RPBE run on Al/Pt(111) (single adatom, B step, triangular microfacet) (remark: the same calculation in r2SCAN+rVV10 missed its lab check on barriers; the program warned about an electronic state) finished: barrier for adatom descent by rolling over the step edge, from the upper-edge site = 0.363 eV, downhill exchange barrier at the step, from the upper edge = 0.302 eV, Schwoebel barrier for exchange at the step edge (descent saddle less terrace saddle) = 0.119 eV